DFT results

With r²SCAN+U+rVV10, we obtain for hexagonal K3Mo2Br9(10-11) surface in P63/m, no. 176 (terminated by Br over K) an outward displacement of the outermost Br atoms relative to the slab centre of -0.10 Å.
With r²SCAN+rVV10, we obtain for TiNbSe4 in P2/m a calculated bandgap in the monolayer limit of 0.00 eV.
Calculations on a neutral P vacancy in LiCaP3O9 in P-1 (site 2i at 0.28 0.84 0.45, P-rich) with DFT-r2SCAN yield an E_f (unrelaxed) of 15.86 eV and a total moment difference (final − initial) of 3 μ_B.
With DFT-r2SCAN, we obtain for a dilute Co solute in Nb3Al2C in P4132 (remark: it replaces Al; with a chemical potential of -0.69 eV for the replaced atom) an E_sol relative to the pure solute element of 0.06 eV.
Calculations on Li on Zn's site in Zn5Se4S in R3m (site 3a at 0 0 0) with DD-RSH-CAM (remark: further charges may be stable) yield a transition level (+/−) above Ev of 0.12 eV and a transition level (+/−) below Ec of 2.96 eV.
With DFT-r2SCAN, we obtain for a complex of an O atom occupying a N lattice site and a Cd atom occupying a Ga lattice site in wurtzite GaN in P63mc, no. 186 an E_bind (> 0 is attractive) for Cd_Ga (q = -1) + O_N (q = +1) -> (Cd_Ga–O_N) (q = 0) of 0.95 eV.
Calculations on an Al atom occupying a Si lattice site in monoclinic Ir3Si5 in P21/c, no. 14 (Wyckoff 4e, fractional coordinates (0.14, 0.11, 0.89), defect formation energy minimized over allowed chemical potentials) with r²SCAN with HSE06 band edges yield a midgap formation energy of -0.18 eV.
Calculations on a randomly mixed alloy of MgTaBiO6 in P42/mnm, no. 136 with DFT-HSE06 yield an energy gap Eg from the VBM to the CB valley at k ≈ (0.2, 0, 0) of 2.70 eV.
Calculations on an O monovacancy in monoclinic ordered Hf0.5Zr0.5O2 in P21, no. 4 (Wyckoff site 2a, x = 0.43, y = 0.14, z = 0.37) with r²SCAN with HSE06 band edges (remark: further charges may be stable) yield an unpaired electron number in the q = +2 state of 0.00, an unpaired electron number in the q = +1 state of 1, an unpaired electron number in the q = 0 state of 0.00, an unpaired electron number in the q = -1 state of 1 and an unpaired electron number in the q = -2 state of 0.00.
Calculations on an O monovacancy in monoclinic Ag3BiCd2O6 in C2/m, no. 12 (chemical potentials from equilibrium with the compound's decomposition products, position 8j, (x, y, z) = (0.09, 0.35, 0.33)) with r²SCAN with HSE06 band edges (remark: further charges may be stable) yield an energy of formation for net charge 0 with the electron chemical potential at the VBM of 1.04 eV.
Calculations on a dilute Al solute in Pt2Sn3 in P63/mmc with DFT-r2SCAN (remark: it replaces Sn; with a chemical potential of -0.13 eV for the replaced atom) yield an E_sol relative to the pure solute element of -0.93 eV.
Calculations on a native Ta interstitial in monoclinic GeTa2O6 in Cc, no. 9 with r²SCAN with HSE06 band edges (remark: further charges may be stable) yield an unpaired electron number in the q = +5 state of 0.00, an unpaired electron number in the q = +3 state of 0.00, an unpaired electron number in the q = +2 state of 1 and an unpaired electron number in the q = +1 state of 0.00.